Calculated properties

## Y at the Cu Σ11 (113) symmetric tilt GB with [1-10] tilt axis (fcc), solute on the roomiest Cu site, 0.85 nm² of boundary per solute atom
r2SCAN results
remark: this method missed its lab check
segregation energy from a substitutional site in bulk Cu (negative if bound): -0.63 eV